Calculated properties

We ran GGA-PBEsol on Cd4SnS2Se3 (No. 166) and found that its density of electronic states g(E) within roughly 0.2 eV on either side of the Fermi level is 0.127 states/eV per atom.
We ran MACE-MPA-0 (machine-learned potential) on ScCu3AlO6 (R3m) and found that its elastic stiffness coefficient c44 is 19.65 GPa, its Poisson's ratio (Hill) is 0.420, its polycrystalline longitudinal sound velocity is 6.357 km s⁻¹, its transverse wave speed c_T in a polycrystalline solid is 2.357 km s⁻¹ and its Θ_D (elastic) is 355.1 K.
We ran WC on HfMnAu6 (No. 12) and found that its density of electronic states g(E) within roughly 0.2 eV on either side of the Fermi level is 0.409 states/eV per atom, its spin polarisation in the vicinity of the Fermi level is -14.36 % and its maximum atom-resolved spin moment is 4.059 μ_B.
We ran LAK on VCd3 (No. 221) and found that its magnetic moment per atom is 0.8 μ_B/atom.
We ran optB88-vdW on HfSTe (No. 11) (remark: doubtful: it includes the strain energy of another functional's geometry) and found that its total energy with respect to the R-3m structure is -9.50 meV atom⁻¹.
We ran GGA-PBEsol on Ta3WFe2 (No. 123) and found that its density of electronic states g(E) within roughly 0.2 eV on either side of the Fermi level is 0.796 states/eV per atom, its spin polarisation in the vicinity of the Fermi level is 30.87 % and its maximum atom-resolved spin moment is 0.924 μ_B.
When ordered Cd0.2Zn0.8O (No. 71) is calculated with MACE-MPA-0 (machine-learned potential), the compression modulus is 158 GPa.
When NiRhPdGa (No. 216) ((001) biaxial strain, ε = +1%) is calculated with GGA-PBEsol, the volume is 13 Å^3/atom.
When CaCdPH (No. 186) is calculated with r²SCAN-L, the conduction-band effective mass is 0.50 m_0.
When Ba3FeSn2O9 (P-3m1) (+1.6% uniaxial strain along [11-20], other dimensions held) is calculated with r²SCAN, the magnetic moment per atom is 0.3 μ_B/atom.
When Nb2CoAl3 (No. 166) is calculated with r²SCAN, the ΔE_f is -0.5 eV per atom.
We ran r²SCAN on Hf2Ga3 (Cmcm) (+0.75% uniaxial strain along [010]) and found that its density of electronic states g(E) within roughly 0.2 eV on either side of the Fermi level is 0.317 states/eV per atom.
We ran r²SCAN on HgPbZnCdS4 (Cm) and found that its conduction-band effective mass is 0.34 m_0.
When CoOF (No. 92) (up-down-up-down spin configuration) is calculated with HSE, the maximum atom-resolved spin moment is 1.740 μ_B and the E − E(parallel-spin start) is -9.623 meV per Co atom.
We ran r²SCAN on Pt10SnPb (Pmmm) and found that its compression modulus is 221 GPa.
When MgSn2Cl6 (No. 12) is calculated with TASK, the hole effective mass m_h* harmonically averaged over directions is 2.016 m_0.
We ran DFT-LDA on Sr4Ni3PdIn4 (No. 6) (remark: doubtful: it includes the strain energy of another functional's geometry) and found that its ΔE_f is -0.3 eV per atom.
When TaRh (P4/nmm) is calculated with RPA@PBEsol (remark: doubtful: it includes the strain energy of another functional's geometry), the ΔE_f is -0.4 eV per atom.
When SrPtGa2Si (No. 107) (under 7.5 GPa) is calculated with GGA-PBEsol, the density of electronic states g(E) within roughly 0.2 eV on either side of the Fermi level is 0.377 states/eV per atom.
We ran rVV10 on Ag2IrBr6 (No. 148) (fixed Ag2IrCl6 cell) and found that its density of electronic states g(E) within roughly 0.2 eV on either side of the Fermi level is 0.746 states/eV per atom, its modulus of rigidity (Hill average) is 16.15 GPa, its polycrystalline Young's modulus (Hill) is 45.02 GPa, its elastic stiffness coefficient c11 is 95.09 GPa, its elastic stiffness coefficient c12 is 61.66 GPa and its elastic stiffness coefficient c13 is 60.08 GPa.
When PdPt4Ni3 (No. 139) is calculated with r²SCAN+rVV10, the magnetic moment per atom is 0.6 μ_B/atom.
We ran PET-OMat-S (machine-learned potential) on FePd2Ni (P2/m) and found that its lowest optical phonon frequency at Γ (imaginary shown as negative) is 74.03 cm-1.
When Fe4Co3 (I4/mmm) is calculated with r²SCAN, the magnetic moment per atom is 2.4 μ_B/atom.
When HfZrMo4O16 (No. 5) is calculated with SCAN, the theoretical energy band gap is 3.2 eV.
We ran GGA-PBEsol on TaNb2Mo3 (I4/mmm) (I4/mmm order with 67% unlike pairs) and found that its polycrystalline longitudinal sound velocity is 5.628 km s⁻¹, its transverse wave speed c_T in a polycrystalline solid is 2.782 km s⁻¹ and its Θ_D (elastic) is 366.7 K.
We ran HSE on Mo3GeSi5 (No. 107) ((110) biaxial strain, ε = +2%) and found that its density of electronic states g(E) within roughly 0.2 eV on either side of the Fermi level is 0.048 states/eV per atom.
When InAlPAs (No. 156) is calculated with SevenNet-0 (machine-learned potential), the elastic stiffness coefficient c44 is 24.06 GPa, the Poisson's ratio (Hill) is 0.322, the estimated Vickers hardness (empirical correlation) is 3.986 GPa, the polycrystalline longitudinal sound velocity is 4.924 km s⁻¹, the transverse wave speed c_T in a polycrystalline solid is 2.524 km s⁻¹ and the Θ_D (elastic) is 288.6 K.
We ran GGA-PBEsol on Hg3Mg5S7Se (No. 156) and found that its lowest optical phonon frequency at Γ (imaginary shown as negative) is 16.98 cm-1.
When Y3Pt2Ag3 (No. 189) is calculated with DFT-LDA, the volume is 20 Å^3/atom.
When Ca4AgO5 (No. 87) is calculated with r²SCAN, the volume is 14 Å^3/atom.
We ran MACE-MPA-0 (machine-learned potential) on ZnCdSn4O6 (No. 6) (remark: without LO-TO splitting) and found that its highest phonon wavenumber at q = 0 (without LO–TO splitting) is 533 cm-1.
We ran r²SCAN on Pd8CuAuIn6 (No. 139) (under uniaxial strain of -1.5% in the [100] direction) and found that its c-axis length is 25.60 Å, its theoretical density is 11.13 g/cm³, its average nearest-neighbor distance ⟨d_NN⟩ is 2.775 Å, its minimum first-shell distance around Au is 2.743 Å, its distance from gold to the furthest atom in its first coordination sphere is 3.240 Å and its strain averaged over the two transverse directions is 0.617 %.